Q: What does RPBE//r2SCAN+rVV10 give for the reaction WF6 → WF5* + F* (dissociative adsorption) on bare, siloxane-bridged (0001) surface of α-quartz SiO2 (A_cell = 1.44 nm²) (remark: r2SCAN+rVV10 missed its lab check on barriers; may be largely strain)?
A: The barrier height ΔE‡ referenced to the adsorbed reactant state is 3.33 eV, the energy of the activated complex with the isolated reactants taken as zero is 3.49 eV and the overall Ea (max. rise from any state to a later state) is 3.49 eV.

Q: What does PBE0-D3(BJ)/SMD//B3LYP-D4 with 12 explicit outer waters give for the aqueous equilibrium [Ce(C2H4NO2)2(H2O)5]⁺ + C2H4NO2⁻ ⇌ [Ce(C2H4NO2)3(H2O)3] + 2 H2O (ligand, in any protonation state: glycinate) (remark: the same calculation in ωB97M-V/SMD missed its lab check; the method's mean absolute error on like measurements is 3.3 log units)?
A: The binding constant expressed as log10 K at 25 °C is 0.5.

Q: What does r2SCAN give for an additional Bi atom in porous low-k organosilicate (SiCOH) containing two CH3 groups for every three Si (charge state +1, averaged over the lowest-energy site in each cell) (remark: this method missed its lab check; the glass is a bond-switching model)?
A: The nearest-neighbor distance of Bi is 2.03 Å.

Task: estimate the rev-vdW-DF2 result for an ordered monolayer of the phosphonic acid C12H27O3P (R-PO(OH)2 → RPO3H* + ½ H2, R = dodecyl) on clean Al(111) (molecules packed at 4.15 per nm², 2 to a cell) (remark: this kind of calculation missed its lab check; such changes were mostly too negative; a thicker slab binds a little more weakly).
Answer: coating-induced work function change -1.68 eV

Q: What does HSE06 give for an O_N-N_B pair in h-BN (P63/mmc) (at the measured lattice, charge 0, spin 1/2, about Cs symmetry, nucleus: N with 2 N at 1.39 Å, part of the defect and with the most spin)?
A: The smallest-magnitude principal value of the ¹⁴N hyperfine tensor is 0.70 MHz, the ¹⁴N A-tensor eigenvalue of intermediate magnitude is 2.23 MHz, the A(¹⁴N) principal value (largest in magnitude) is 124 MHz and the core spin-polarisation contribution to the ¹⁴N Fermi contact term is -40.3 MHz.

Q: What does PBEsol on HSE06 geometries give for a V_In-Zr_In pair in bixbyite In2O3 (Ia-3) (charge -1, spin 1/2, on the In site with 6 O at a mean 2.18 Å and the In site with 6 O at a mean 2.19 Å, about C1 symmetry, nucleus: In with 6 O at 2.10 to 2.27 Å, 2.22 Å from the atom with the most spin) (remark: this charge is never the stable one)?
A: The net spin within the atom's Voronoi cell is -0.006 electrons.

Q: What does rev-vdW-DF2 give for Al(CH3)2Cl adsorbed on the mixed aluminum/cobalt-terminated (110) face of CoAl already covered with 6.6 chlorine atoms per square nanometer (slab cell with a surface area of 0.91 nm²) (remark: an adsorbed state may be short-lived)?
A: The minimum Al-Al bond length between adsorbate and surface is 2.92 Å, the minimum adsorbate–surface Al–Co distance is 2.96 Å, the minimum adsorbate–surface Cl–Co distance is 2.33 Å, the length of the longest Al-C bond within the adsorbed species is 1.97 Å and the Al–Cl bond length in the adsorbate is 2.28 Å.

Task: estimate the B3LYP-D4/C-PCM result for the intermediate in the aqueous cleavage of the In-N bond of InCl2(H2O)-NHIn(OH)2(H2O) (a cluster model of InN) by H2O2 (keeping its O-O bond) (3 further explicit waters, etchant at 1 mol/L, a path on which the metal first binds the new group; at this point: with the bond whole and a new group other than water on the metal).
Answer: In–N(leaving group) distance 2.210 Å